First-principles data

r2SCAN meta-GGA predicts that Ta<sub>2</sub>FeB<sub>2</sub> in Cmmm has an average Bader volume of Ta of 12.8 Å^3, an average Bader volume of Fe of 13.0 Å^3 and an average Bader volume of B of 9.0 Å^3. r2SCAN meta-GGA predicts that Ca<sub>2</sub>TaIr<sub>3</sub> in P6<sub>3</sub>/mmc has an average Bader volume of Ca of 12.3 Å^3, an average Bader volume of Ta of 15.5 Å^3 and an average Bader volume of Ir of 23.8 Å^3. r2SCAN+rVV10 predicts that C<sub>15</sub>H<sub>14</sub>BrNO in P1 has an average Bader volume of C of 10.2 Å^3, an average Bader volume of H of 6.4 Å^3, an average Bader volume of O of 14.1 Å^3, an average Bader volume of N of 16.8 Å^3 and an average Bader volume of Br of 37.7 Å^3. r2SCAN meta-GGA gives Li6Be3(BO3)4 in P-1 an average Bader volume of Li of 3.0 Å^3, an average Bader volume of Be of 1.4 Å^3, an average Bader volume of B of 1.5 Å^3 and an average Bader volume of O of 15.4 Å^3. r2SCAN+U+rVV10 predicts that Cr2O2ClF in Pmm2 has an average Bader volume of Cr of 8.1 Å^3, an average Bader volume of O of 11.8 Å^3, an average Bader volume of Cl of 25.8 Å^3 and an average Bader volume of F of 14.3 Å^3. r2SCAN+rVV10 predicts that Y6As5 in C2/m has an average Bader volume of Y of 18.8 Å^3 and an average Bader volume of As of 34.0 Å^3. r2SCAN meta-GGA gives Fe2Pd9Te in P4/mmm an average Bader volume of Fe of 10.8 Å^3, an average Bader volume of Pd of 15.7 Å^3 and an average Bader volume of Te of 19.2 Å^3. r2SCAN+rVV10 gives C<sub>25</sub>H<sub>35</sub>NO<sub>4</sub> in P1 an average Bader volume of C of 8.8 Å^3, an average Bader volume of H of 6.8 Å^3, an average Bader volume of O of 15.5 Å^3 and an average Bader volume of N of 11.0 Å^3. r2SCAN meta-GGA predicts that Pd<sub>12</sub>Au<sub>3</sub>Ga in P4/mmm has an average Bader volume of Pd of 15.1 Å^3, an average Bader volume of Au of 17.2 Å^3 and an average Bader volume of Ga of 11.6 Å^3. r2SCAN meta-GGA gives CrNiRuGa in F-43m an average Bader volume of Cr of 9.9 Å^3, an average Bader volume of Ni of 12.2 Å^3, an average Bader volume of Ru of 17.0 Å^3 and an average Bader volume of Ga of 11.6 Å^3. r2SCAN+U gives CuTa<sub>2</sub>O<sub>6</sub> in C2/m an average Bader volume of Cu of 10.0 Å^3, an average Bader volume of Ta of 9.5 Å^3 and an average Bader volume of O of 13.2 Å^3. r2SCAN meta-GGA predicts that Th2Al2C3 in Pnnm has an average Bader volume of Th of 19.6 Å^3, an average Bader volume of Al of 9.0 Å^3 and an average Bader volume of C of 17.8 Å^3. r2SCAN+U predicts that Bi<sub>2</sub>FeAlO<sub>6</sub> in R3 has an average Bader volume of Bi of 17.2 Å^3, an average Bader volume of Fe of 7.5 Å^3, an average Bader volume of Al of 3.3 Å^3 and an average Bader volume of O of 12.3 Å^3. r2SCAN meta-GGA predicts that Cs<sub>3</sub>LiSn<sub>4</sub> in Cmcm has an average Bader volume of Cs of 43.1 Å^3, an average Bader volume of Li of 4.5 Å^3 and an average Bader volume of Sn of 49.6 Å^3. r2SCAN+rVV10 predicts that Nb<sub>2</sub>Se<sub>3</sub> in P2<sub>1</sub>/m has an average Bader volume of Nb of 14.7 Å^3 and an average Bader volume of Se of 26.8 Å^3. r2SCAN meta-GGA gives Sr<sub>2</sub>Pt<sub>4</sub>Al<sub>3</sub>Si in P-4m2 an average Bader volume of Sr of 17.4 Å^3, an average Bader volume of Pt of 30.4 Å^3, an average Bader volume of Al of 7.4 Å^3 and an average Bader volume of Si of 15.0 Å^3.